Computed values

According to HSE06 on r2SCAN geometries, β-Ga2O3 (C2/m) with As on 8.33% of the Ga sites (3.2×10²¹ cm⁻³) (periodic array of neutral dopants, site beside 6 O, at the undoped r2SCAN lattice, site symmetry m, no spin-orbit coupling) (remark: not checked against measurements; one dopant per cell can't show mixed charge states) has a number of free carriers per dopant in the host's bands of 0.00.
At the TASK on r2SCAN geometries level, Ge (Fd-3m) doped with 1.56 at.% substitutional Cd (6.8×10²⁰ cm⁻³) (neutral dopants on a regular lattice, r2SCAN cell of the dopant-free crystal, SOC off, L valley used for the CBM) (remark: not checked against measurements) shows a Fermi level below the valence band edge (undoped host with as many holes in jellium) of 0.539 eV.